Calculated properties

Formula	Case	Functional	Remark	E_seg relative to a substitutional site in bulk CoSi2 (negative if bound) [eV]
Co substituting for Si at the Σ9 (221)[1-10] symmetric tilt grain boundary in fluorite CoSi2	substituting on the most compressed Si site, one antisite atom per 1.27 nm²	r²SCAN	not checked against measurements; a lower, rearranged form isn't counted; the antisite atom relaxes over 1 Å off that site	-0.05